Calculated properties

| compound | space group | case | functional | atomic volume [Å³/atom] |
|---|---|---|---|---|
| hexagonal MnCoGe | - | +3% uniaxial strain along [11-20] | vdW-DF-cx | 12 |
| orthorhombic NaO2Cl | Cmcm | - | r2SCAN+D4 | 15 |
| trigonal Na2TeI6 | P-31m | - | MACE-MPA-0+D3(BJ) (machine-learned potential) | 40 |
| tetragonal Ta3Tl | P4/mmm | at 4.5 GPa | DFT-PBEsol | 18 |
| tetragonal SiGeC2 | P-4m2 | - | AM05 | 11 |
| trigonal CsCdTlCl6 | P312 | -0.75% biaxial strain in the (0001) plane | MACE-MPA-0 (machine-learned potential) | 37 |
| hexagonal ZrWSe2Te2 | P-6m2 | - | DFT (LDA) | 23 |
| monoclinic Pt8AgAu | P2/m | - | PET-OMat-S (machine-learned potential) | 16 |
| trigonal Hf3ScP4 | P3m1 | - | r2SCAN+rVV10 | 18 |
| hexagonal TiPdSi | P63mc | - | r2SCAN-L | 15 |
| YPt4CuGa2 | P4/mmm | - | PET-OMAD-S (machine-learned potential) | 15 |
| tetragonal Rb3TlCl4 | I4/mmm | -3% biaxial strain in the (100) plane | PET-OMat-S (machine-learned potential) | 35 |
| Y2Ni2Cu | Immm | - | HSEsol | 17 |
| tetragonal YV2Ga2 | I4/mmm | - | SevenNet-0 (machine-learned potential) | 18 |
| hexagonal Ru7Pt | P-6m2 | - | DFT-r2SCAN | 14 |
| Ta3Zr2CN4 | P3m1 | - | DFT-r2SCAN | 11 |